a-InGaZnO4 (cooling rate 270 K/ps), O atom (bonded to 1 In and 2 Ga; 2.73 Å from the defect) at an O vacancy holding one H (charge +1; as H on metal; the missing O was bonded to 1 In, 1 Ga and 1 Zn; nearest metals Ga at 1.8 Å, Zn at 1.9 Å, In at 2.2 Å, Zn at 3.2 Å and Ga at 3.2 Å) by HSE06 on r2SCAN geometries (remark: such values missed their lab check; a learned potential made the glass) -> ¹⁷O quadrupolar coupling constant C_Q 5.32 MHz